Calculated properties

## regular Ge-Ge bond near the GeO2/Ge(001) interface (model 2), 0.0 Å into the Ge from interface 1, at a site bonded to 3 Ge + 1 O
TASK results
remark: one site in one model; shallow levels aren't counted
stable charge state throughout the Ge band gap: 0.00 e